Calculated properties

Q: What does DFT-HSE06 give for the (100) surface of Ag3SiTe4 [I-42m] (12.3 Å film) (remark: doubtful: it includes the strain energy of another functional's geometry)?
A: The γ_surf is 0.2 J/m².

Task: estimate the vdW-DF2 result for Mo(Sb) in KB₂SbO₆ [R3̄] (1 in every 4 substituted) (remark: doubtful).
Answer: theoretical widest band gap in the vicinity of the Fermi level 2.254 eV

Task: estimate the DFT (LDA) result for a nanosheet of Sn₃Pt₂S₁₀ [C2/m] (2-layer).
Answer: E_vac − E_VBM 6.5 eV

Q: What does rMS-RPBEl give for Ga substituting for Sn in Zr5ZnSn3 [P63/mcm] (1 in 12)?
A: The N(E) within ~0.4 eV of EF is 0.736 states/eV per atom.

Q: What does DFT-PBEsol give for SrPd2ZnAl [I-4m2]?
A: The incompressibility is 81 GPa.

Q: What does BEEF-vdW give for Cu substituting for Mn in LiMnPO4 [Cmcm] (1 in 4) (remark: not the ground state; doubtful: it includes the strain energy of another functional's geometry)?
A: The substitutional energy is 2.4 eV.

Q: What does DFT-PBEsol give for the (100) surface of Ca₃Hf₂TaN₆ [C2/m] (20.8-Å-thick slab)?
A: The γ_surf is 1.2 J/m².

Q: What does EAM (force field) give for Ti2Pt2CoCu3 [Pm]?
A: The Voigt–Reuss–Hill shear modulus is 36.73 GPa, the VRH Young's modulus is 101.9 GPa, the max. Γ phonon freq. (computed cell) is 294.0 cm-1, the formation energy referenced to the P21/m phases of TiPtCu₂ and TiPtCo₂ is -3.019 meV/atom, the Poisson's ratio (Voigt–Reuss–Hill average) is 0.387 and the vL (polycrystal) is 4.193 km/s.

Task: estimate the DFT-PBEsol result for Br(S) (next to 1 Ga and 2 In) in InGaS₂Se [Cm] (1 in every 12 substituted).
Answer: substitutional energy 1.1 eV

Q: What does DFT-PBEsol give for neutral W(Ru) (site 2 of 8) in W₃MoRu₁₂ [Pmm2] (32-atom host supercell, chemical potentials taken from the elemental phases)?
A: The formation energy is 0.5 eV.

Task: estimate the HISS result for the (112̄0) surface of Cd₂SnS₂Se [P3m1] (7.9-Å-thick slab).
Answer: theoretical lowest direct bandgap 1.542 eV

Task: estimate the DFT-HSE06 result for the (010) surface of Ca₆O₅F [C2/m] (10.1-Å-thick slab).
Answer: theoretical Eg 0.0 eV

Task: estimate the r2SCAN+SOC result for the (110) surface of CaHf₄Zn₅ [P4/mmm] (9.4-Å-thick slab).
Answer: work function Φ 3.9 eV

Task: estimate the DFT (LDA) result for Ag₆Mo₂O₇F₃Cl [P3m1].
Answer: theoretical widest band gap in the vicinity of the Fermi level 1.382 eV and theoretical energy gap between occupied and unoccupied states 1.382 eV

Task: estimate the DFT-PBEsol result for a neutral Rb interstitial in RbSiH3 [P21/m] (30-atom cell).
Answer: theoretical widest band gap in the vicinity of the Fermi level 1.824 eV and theoretical energy gap between occupied and unoccupied states 0.000 eV

Q: What does mBEEF give for the (100) surface of CaRhSi [P4/nmm] (4.1-Å-thick slab)?
A: The N(E) within ~0.2 eV of EF is 0.885 states/eV per atom.

Task: estimate the HLE16 result for the (110) surface of In2GaAlSe6 [C2/c] (8.7 Å film).
Answer: E_vac − E_VBM 7.1 eV

Task: estimate the DFT-PBEsol result for Mn substituting for Ni (site 4 of 4) in Ru4IrNi2 [P3m1] (6.25% Mn).
Answer: N(E) within ~0.4 eV of EF 1.117 states/eV per atom, DOS spin polarization near EF 2.05 %, total magnetic moment per cell 1.692 μB and maximum spin magnetic moment on a single atom 2.310 μB

Q: What does DFT-PBEsol give for ZrMnPt₂ [I4/mmm]?
A: The E_form is -0.7 eV per atom.

Q: What does HISS give for neutral V(I) (site 2 of 4) in a sheet of ZrTiI₄ (simulation box of 36 atoms)?
A: The electron affinity (EA) is 3.5 eV.

Q: What does DFT-PBEsol give for MgAl₂Nb₆C₃ [Cm] (remark: doubtful: it relaxed to a cell whose proportions differ from the given one's by over 8%)?
A: The vL (polycrystal) is 7.046 km/s, the shear sound speed (polycrystalline) is 4.187 km/s and the Debye temperature from elastic constants is 563.6 K.

Task: estimate the DFT (LDA) result for the (10-10) surface of Zr3CoNi2Al3 [P-62m] (5.9 Å film).
Answer: work function Φ 3.8 eV

Task: estimate the HISS result for the (110) surface of Pb₄CdS₅ [I4] (12.9-Å-thick slab).
Answer: electron affinity (EA) 2.9 eV

Task: estimate the r2SCAN+D3(BJ)-ATM result for Sb(Ir) in NiAs-type IrSn [P6₃/mmc] (5.56% Sb substitution).
Answer: N(E) within ~0.4 eV of EF 0.406 states/eV per atom